According to GGA-PBEsol, Ga2In2Sb3As in P3m1, #156 (remark: without LO-TO splitting) has a highest Γ-point phonon frequency of 213 cm⁻¹.
According to GGA-PBEsol, HfTa2N (hafnium tantalum nitride) in P4/nmm, #129 (remark: without LO-TO splitting) has a highest Γ-point phonon frequency of 584 cm⁻¹.
At the SevenNet-l3i5+D3(BJ) (machine-learned potential) level, LuBiO2I2 in P4mm (remark: without LO-TO splitting) shows a highest Γ-point phonon frequency of 479 cm⁻¹.
According to EAM (force field), intermetallic Pd5Cu in P4/mmm, #123 (remark: without LO-TO splitting) has a highest Γ-point phonon frequency of 224 cm⁻¹.
At the HISS level, intermetallic ZrV4W in F-43m, #216 (under 6 GPa pressure) (remark: without LO-TO splitting) shows a highest Γ-point phonon frequency of 324 cm⁻¹.
According to r²SCAN, Lu5C (lutetium carbide) in R-3m, #166 (fixed Sc5C cell) (remark: without LO-TO splitting) has a highest Γ-point phonon frequency of 488 cm⁻¹.
According to PET-OMat-S (machine-learned potential), Ge3SeTe2 in P3m1, #156 (biaxially strained by -1.2% in the (0001) plane) (remark: without LO-TO splitting) has a highest Γ-point phonon frequency of 203 cm⁻¹.
At the GGA-PBEsol level, intermetallic MgPtCuIn in F-43m, #216 (remark: without LO-TO splitting) shows a highest Γ-point phonon frequency of 258 cm⁻¹.
At the r²SCAN level, Zn3Cd4S5Te2 in R3m, #160 (under 4.5 GPa pressure) (remark: without LO-TO splitting) shows a highest Γ-point phonon frequency of 349 cm⁻¹.
At the MACE-MPA-0 (machine-learned potential) level, KSeO2F in P2_1/m, #11 (+1.6% [100] uniaxial strain) (remark: without LO-TO splitting) shows a highest Γ-point phonon frequency of 843 cm⁻¹.
At the r²SCAN level, Zr2N in I41/amd (remark: without LO-TO splitting) shows a highest Γ-point phonon frequency of 516 cm⁻¹.
According to PET-OMat-S (machine-learned potential), intermetallic NbCo5 in F-43m, #216 (under 6 GPa pressure) (remark: without LO-TO splitting) has a highest Γ-point phonon frequency of 404 cm⁻¹.
According to r²SCAN, In2Al5As4Bi3 in R3m, #160 (+1.6% uniaxial deformation along [1-100], cell otherwise fixed) (remark: without LO-TO splitting) has a highest Γ-point phonon frequency of 358 cm⁻¹.
According to rev-vdW-DF2, CaSn2N2 in R-3m (remark: without LO-TO splitting) has a highest Γ-point phonon frequency of 531 cm⁻¹.
According to GGA-PBEsol, intermetallic ScRhPtAu in Pmmm, #47 (remark: without LO-TO splitting) has a highest Γ-point phonon frequency of 236 cm⁻¹.
At the r²SCAN level, Zn7CdSe2Te6 in Pmm2, #25 (biaxially strained by +1.6% in the (010) plane) (remark: without LO-TO splitting) shows a highest Γ-point phonon frequency of 202 cm⁻¹.
At the r²SCAN level, MgZnPb2As4 in I-4 (remark: without LO-TO splitting) shows a highest Γ-point phonon frequency of 302 cm⁻¹.
At the GGA-PBEsol level, Sc3FeO in Pm-3m (-1.5% biaxial strain in the (111) plane) (remark: without LO-TO splitting) shows a highest Γ-point phonon frequency of 522 cm⁻¹.
At the DFT-LDA level, intermetallic Zn2In in Cmcm, #63 (remark: without LO-TO splitting) shows a highest Γ-point phonon frequency of 188 cm⁻¹.
At the DFT-LDA level, PbSnSe2 (lead tin selenide) in P4/mmm, #123 (remark: without LO-TO splitting) shows a highest Γ-point phonon frequency of 107 cm⁻¹.
At the HSE level, intermetallic W2NiAl3 in R-3m, #166 (remark: without LO-TO splitting) shows a highest Γ-point phonon frequency of 600 cm⁻¹.
According to PET-OMat-S (machine-learned potential), Ru3AgNi2 in P3m1 (remark: without LO-TO splitting) has a highest Γ-point phonon frequency of 274 cm⁻¹.
At the PET-OMat-S (machine-learned potential) level, epsilon-TaN in P-62m, #189 (remark: without LO-TO splitting) shows a highest Γ-point phonon frequency of 661 cm⁻¹.
At the GGA-PBEsol level, Y2AlSi3 (yttrium aluminum silicide) in Imm2, #44 (remark: without LO-TO splitting) shows a highest Γ-point phonon frequency of 479 cm⁻¹.
At the GGA-PBEsol level, YCsTeSe in R3m, #160 (remark: without LO-TO splitting) shows a highest Γ-point phonon frequency of 191 cm⁻¹.
According to HSE, Au2RbKCs2P2 in Pm, #6 (under 2 GPa pressure) (remark: without LO-TO splitting) has a highest Γ-point phonon frequency of 321 cm⁻¹.
According to r²SCAN, ZnBa2SeO6 in Fm-3m, #225 (biaxially strained by +2.4% in the (001) plane, cell otherwise fixed) (remark: without LO-TO splitting) has a highest Γ-point phonon frequency of 603 cm⁻¹.
At the r²SCAN level, intermetallic PtAu4 in I4/m, #87 (biaxially strained by -1.5% in the (100) plane) (remark: without LO-TO splitting) shows a highest Γ-point phonon frequency of 139 cm⁻¹.
According to r²SCAN, Ba2SH2 in P-3m1, #164 (under 1.5 GPa pressure) (remark: without LO-TO splitting) has a highest Γ-point phonon frequency of 788 cm⁻¹.
According to GGA-PBEsol, MgLu3O (magnesium lutetium oxide) in Pm-3m, #221 (remark: without LO-TO splitting) has a highest Γ-point phonon frequency of 377 cm⁻¹.
According to r²SCAN, intermetallic AgCu2AuSn2 in I4mm, #107 ([110], [001] shear strain component = +1.8%) (remark: without LO-TO splitting) has a highest Γ-point phonon frequency of 176 cm⁻¹.
At the GGA-PBEsol level, LiK2BiF6 in R-3 (remark: without LO-TO splitting) shows a highest Γ-point phonon frequency of 455 cm⁻¹.